crystal & symmetry & functional & result \\
\hline
IrPtZn$_{2}$ & P4/mmm & DFT-r2SCAN & imaginary part of the interband dielectric function at 0.5 eV 35; imaginary part of the interband dielectric function at 0.75 eV 31; imaginary part of the interband dielectric function at 1 eV 26; imaginary part of the interband dielectric function at 1.25 eV 24; imaginary part of the interband dielectric function at 1.5 eV 26; imaginary part of the interband dielectric function at 2 eV 18 \\
Sc6Zn5 & Immm & DFT-r2SCAN & imaginary part of the interband dielectric function at 0.5 eV 63; imaginary part of the interband dielectric function at 0.75 eV 33; imaginary part of the interband dielectric function at 1 eV 23; imaginary part of the interband dielectric function at 1.25 eV 18; imaginary part of the interband dielectric function at 1.5 eV 17; imaginary part of the interband dielectric function at 2 eV 13 \\
LaAu5 & F-43m & DFT-r2SCAN & imaginary part of the interband dielectric function at 0.5 eV 98; imaginary part of the interband dielectric function at 0.75 eV 53; imaginary part of the interband dielectric function at 1 eV 16; imaginary part of the interband dielectric function at 1.25 eV 24; imaginary part of the interband dielectric function at 1.5 eV 30; imaginary part of the interband dielectric function at 2 eV 9.4 \\
ZrIr$_{6}$Al$_{5}$ & Cmmm & DFT-r2SCAN & imaginary part of the interband dielectric function at 0.5 eV 55; imaginary part of the interband dielectric function at 0.75 eV 41; imaginary part of the interband dielectric function at 1 eV 20; imaginary part of the interband dielectric function at 1.25 eV 14; imaginary part of the interband dielectric function at 1.5 eV 14; imaginary part of the interband dielectric function at 2 eV 13 \\
YMgCo4 & F-43m & DFT-r2SCAN & imaginary part of the interband dielectric function at 0.5 eV 57; imaginary part of the interband dielectric function at 0.75 eV 58; imaginary part of the interband dielectric function at 1 eV 53; imaginary part of the interband dielectric function at 1.25 eV 40; imaginary part of the interband dielectric function at 1.5 eV 31; imaginary part of the interband dielectric function at 2 eV 18 \\
platinum digermanide & P$\bar{1}$ & DFT-r2SCAN & imaginary part of the interband dielectric function at 3 eV 19; imaginary part of the interband dielectric function at 5 eV 10 \\
PdAu$_{2}$Bi$_{2}$ & C2/m & DFT-r2SCAN & imaginary part of the interband dielectric function at 0.5 eV 103; imaginary part of the interband dielectric function at 0.75 eV 83; imaginary part of the interband dielectric function at 1 eV 55; imaginary part of the interband dielectric function at 1.25 eV 46; imaginary part of the interband dielectric function at 1.5 eV 37; imaginary part of the interband dielectric function at 2 eV 23 \\
Sr$_{3}$Ni$_{2}$Ga$_{3}$ & C2/m & DFT-r2SCAN & imaginary part of the interband dielectric function at 3 eV 6.1; imaginary part of the interband dielectric function at 5 eV 3.9 \\
Ca$_{3}$Mg$_{9}$Rh$_{2}$ & Immm & DFT-r2SCAN & imaginary part of the interband dielectric function at 0.5 eV 115; imaginary part of the interband dielectric function at 0.75 eV 57; imaginary part of the interband dielectric function at 1 eV 33; imaginary part of the interband dielectric function at 1.25 eV 19; imaginary part of the interband dielectric function at 1.5 eV 14; imaginary part of the interband dielectric function at 2 eV 9.4 \\
LaRhCuGa$_{2}$ & P4/nmm & DFT-r2SCAN & imaginary part of the interband dielectric function at 3 eV 9.0; imaginary part of the interband dielectric function at 5 eV 7.0 \\
FeRhAu2 & P4mm & DFT-r2SCAN & imaginary part of the interband dielectric function at 0.5 eV 72; imaginary part of the interband dielectric function at 0.75 eV 58; imaginary part of the interband dielectric function at 1 eV 52; imaginary part of the interband dielectric function at 1.25 eV 32; imaginary part of the interband dielectric function at 1.5 eV 27; imaginary part of the interband dielectric function at 2 eV 22 \\
Mg$_{2}$TiRh$_{3}$ & P4/mmm & DFT-r2SCAN & imaginary part of the interband dielectric function at 0.5 eV 56; imaginary part of the interband dielectric function at 0.75 eV 49; imaginary part of the interband dielectric function at 1 eV 39; imaginary part of the interband dielectric function at 1.25 eV 28; imaginary part of the interband dielectric function at 1.5 eV 23; imaginary part of the interband dielectric function at 2 eV 15 \\